Simulation summary

Y3PO3 (No. 12); r²SCAN; elastic tensor component C11 183 GPa; elastic tensor component C12 74.3 GPa; elastic tensor component C13 95.5 GPa; elastic tensor component C22 215 GPa; elastic tensor component C23 59.5 GPa; elastic tensor component C33 148 GPa
TlSbO4 (No. 65); r²SCAN; r2SCAN-calculated gap in the absence of spin-orbit effects 0.34 eV
AgUBr6 (No. 5); r²SCAN+rVV10; conduction-band effective mass at 8° from [101] 11 m_0; me*[010] 12 m_0; conduction-band effective mass at 7° from [10−1] 23 m_0
MgMo2O7 (No. 14); r²SCAN; hole eff. mass (c direction) 10 m_0; b-axis hole effective mass 15 m_0
La4PtN2 (No. 63); r²SCAN; mean Bader charge on lanthanum atoms 1.41 e; mean Bader charge on platinum atoms -2.01 e; mean Bader charge on nitrogen atoms -1.81 e
NaTlInCl6 (No. 163); r²SCAN+rVV10; mean Bader charge on sodium atoms 0.89 e; mean Bader charge on thallium atoms 1.06 e; mean Bader charge on indium atoms 1.75 e; mean Bader charge on chlorine atoms -0.62 e
Y4BiSb2Se (No. 10); r²SCAN+rVV10; normalized first moment of the occupied Sb 5s projected density of states about EF -9.81 eV; 5p orbital population per Sb atom (occupied states) 3.9; normalized first moment of the occupied Sb 5p projected density of states about EF -2.91 eV; 4p orbital population per Se atom (occupied states) 4.7; normalized first moment of the occupied Se 4p projected density of states about EF -4.68 eV
Bi2HgF12 (No. 2); r²SCAN+rVV10; electron effective mass m* 0.69 m_0
Mn2Pt9Au (P4/mmm); r²SCAN; Mn–Pt nearest-neighbor distance 2.73 Å; shortest Pt–Pt distance 2.75 Å; Pt–Au nearest-neighbor distance 2.78 Å
K2Nd2IrO7 (No. 167); HSE06 (remark: 4f levels left out); calculated energy band gap 2.03 eV
LaRh2GeP (No. 129); r²SCAN; spectral reflectance R(λ) at 450 nm 43 %; spectral reflectance R(λ) at 550 nm 42 %; spectral reflectance R(λ) at 633 nm 48 %; spectral reflectance R(λ) at 650 nm 50 %
Zr2CoIrBi2 (Pm); r²SCAN; average Bader volume per Zr atom 15.3 Å^3; average Bader volume per Co atom 17.0 Å^3; average Bader volume per Ir atom 25.2 Å^3; average Bader volume per Bi atom 26.8 Å^3